First-principles data

Within DFT (r2SCAN), Au1 Mn1 Sb2 [Pm] is found to have an electrons per atom (filled shells, Sb 5p) of 3.6 and a band centre from the Fermi level (filled shells, Sb 5p) of -3.30 eV.
Ag2 Ca3 In4 [C2/m] was studied in DFT (r2SCAN), where its interband ε2 (3 eV) equals 8.9 and its interband ε2 (5 eV) equals 4.4.
Within DFT (r2SCAN), Ag1 Mn1 Zr6 [I4/mmm] is found to have a mean Bader basin volume (Zr) of 20.8 Å³, a mean Bader basin volume (Mn) of 21.1 Å³ and a mean Bader basin volume (Ag) of 23.7 Å³.
Co1 F6 Sr1 Zn1 [P-31c] was studied in r2SCAN+U, where its electrons per atom (filled shells, Zn 3d) equals 10, its band centre from the valence band top (filled shells, Zn 3d) equals -4.04 eV, its electrons per atom (filled shells, Co 3d) equals 7.1, its band centre from the valence band top (filled shells, Co 3d) equals -2.05 eV, its electrons per atom (filled shells, F 2p) equals 5.8 and its band centre from the valence band top (filled shells, F 2p) equals -3.81 eV.